According to DFT (r2SCAN), AlFe4Si3(113) surface in P4/mmm, no. 123 (treated as non-magnetic) has a work function of 4.56 eV.

According to DFT (r2SCAN), Pt4Ca2Ge3 in Cmce, no. 64 has a volume of 17.9 Å³ per atom.

According to DFT (r2SCAN), SrLa12Sn2MoO24 in P-1 has an energy of formation of -3.23 eV per atom.

According to r2SCAN+U, KFeMo2O8 in P-3m1 has a bulk modulus of 41 GPa.

According to DFT (r2SCAN), Li2CaLa2Ta2SiO12 in I41/acd has a density of 6.04 g/cm³, an energy above competing phases of 43 meV/atom and a cohesive energy of 6.63 eV/atom.

According to the study of adsorption in HSE06+D4 (starting from r2SCAN's structures), Bi3Au5ReSb3As6(10-11) surface in P-3, no. 147 has an adsorption energy of COOH by HSE06+D4 of -0.77 eV.

According to DFT (r2SCAN), Mg3Si4H4Br6 in P-3m1, no. 164 has a volume of 23.2 Å³ per atom.

At the hybrid DFT (HSE06) level, GaHgLiS3 in C2221, no. 20 shows a volume of 21.9 Å³ per atom.

According to DFT (r2SCAN), Pd4Ni5Zr3 in C2/m, no. 12 has a shear modulus of 78 GPa and a Young's modulus of 206 GPa.

At the r2SCANh level, Sn7Sr16PoO32 in P2/m, no. 10 shows a calculated band gap with spin-orbit coupling of 3.18 eV, a density of 5.82 g/cm³ and an energy above competing phases of 14 meV/atom.

At the DFT (r2SCAN) level, NiTi(PO4)2 in C2/m shows a bulk modulus of 103 GPa.

At the hybrid DFT (HSE06) level, ZnP2 in I41/amd, no. 141 shows an energy of formation of -0.12 eV per atom. As measured, ZnP2 (phase not stated) has a formation enthalpy of -101.7 kJ/mol (298 K).

According to DFT (LDA), Pt2CuHg2 in Cmmm has a net moment of 0.00 μB per atom.

At the DFT (r2SCAN) level, Sr2LaIr8Ge6Si2Bi in P4/mmm, no. 123 shows an energy of formation of -0.65 eV per atom.

At the DFT (r2SCAN) level, In3La(110) surface in Pm-3m, no. 221 shows a surface energy of 0.86 J/m².

According to DFT (r2SCAN), Co3Fe2Si(10-12) surface in P-3m1, no. 164 has a surface energy of 2.41 J/m².

According to DFT (r2SCAN), the (0001) surface of Nb2RePtB5 in P-3m1 has a surface energy of 1.66 J/m².

According to the study of adsorption in HSE06 (starting from r2SCAN's structures), the (100) surface of Cu2SiS3 in Cmc21 has an adsorption energy of H by HSE06 of 1.57 eV.

At the DFT (r2SCAN) level, Al2InBeAsSe4 in P1, no. 1 shows an energy of formation of -0.83 eV per atom.

At the r2SCAN+rVV10 level, wurtzite BeS in P63mc, no. 186 shows an energy of formation of -1.23 eV per atom. As measured, BeS (F-43m) has a formation enthalpy of -56.1 kcal/mol (298 K).

At the DFT (r2SCAN) level, K2Ge2SiO7(011) surface in P21, no. 4 shows a surface energy of 0.70 J/m².

At the hybrid DFT (HSE06) level, V2O5 in P63/m, no. 176 shows a calculated band gap of 3.63 eV. Experiment gives V2O5 (orthorhombic, Pmmn) an optical gap of 2.2 eV (single crystal, optical absorption edge).

According to r2SCAN+rVV10, the (113) surface of LiSr3AlSb2Se2 in P2/m has an ionization potential of 3.97 eV.

According to r2SCAN+rVV10, RuSrGe in P4/nmm, no. 129 has an energy of the cheapest swap of two unlike atoms of 3.61 eV.